crystal; system; method; remark; W 4f7/2 BE (vs. E_vac of the adsorbate-free surface, one-point calibration to experiment) [eV]
monoclinic HfO2(-111) hydroxylated to 2.3 bridged and 2.3 terminal OH groups/nm²; W atom (bonded to 4 N, and to O of the surface) of intact adsorbed W(NtBu)2(NMe2)2, surface coverage 0.57 nm⁻²; PBEsol ΔSCF on r2SCAN+rVV10 geometries; "its lab check passed, but had no case like this; its calibration, in a metal, may not carry over; at best metastable, as a reacted form is lower; less sure for a transition metal in a compound"; 38.21